Calculated properties

Mg2 Ni1 Sc1 (Cmcm), (010) facet; RPBE; adsorption energy of H by RPBE -0.63 eV
Fe1 Sn3 Tc2 (Cmmm), (001) facet; RPBE; adsorption energy of H by RPBE -0.71 eV; adsorption energy of N by RPBE -0.81 eV; adsorption energy of H less that of N by RPBE 0.10 eV